[r2SCAN+rVV10] polar orthorhombic (Pca21) Hf0.5Zr0.5O2 with Se on 3.12% of the anion sites, stress-free, Hf16Zr16O62Se2 SQS supercell, one configuration: mean bond length at Se sites = 2.607 Å